With LAK on r²SCAN geometries, we obtain for an O atom (bonded to 1 In, 1 Ga and 1 Zn at 1.83 to 2.05 Å) in amorphous InGaZnO4 of low density (4.75 g/cm³) (defect-free, quenched sample 1) (remark: such values missed their lab check; a learned potential made the glass) a ¹⁷O quadrupolar coupling constant C_Q of 3.99 MHz.